DFT results

DFT-HSE06 gives a Pd substitutional on Al (Pd(Al)) in wurtzite AlN (P6_3mc) (charge +2, spin 1/2, about Cs symmetry, nucleus: Al with 4 N at 1.86 to 1.90 Å, 3.21 Å from the atom with the most spin, mean of 2 alike) a ²⁷Al C_Q of 5.50 MHz, a η of 0.54, a Voronoi atomic spin population ρ of 0.008 electrons, a site-projected net spin of p character (PAW sphere) of 0.001 electrons and an atomic d spin population ρ_d (PAW sphere) of 0.004 electrons.
DFT-HSE06 predicts that a Ga substitutional on Al paired with a La substitutional on Al (Ga(Al)–La(Al)) in α-Al2O3 (charge +1, spin 1/2, about C1 symmetry, nucleus: Al with 6 O at 1.83 to 1.95 Å, 1.92 Å from the atom with the most spin) has a ²⁷Al C_Q of 3.21 MHz, a η of 0.81, a Voronoi atomic spin population ρ of 0.001 electrons, a local s-channel spin population (PAW-sphere projection) of -0.001 electrons and an atomic d spin population ρ_d (PAW sphere) of 0.002 electrons.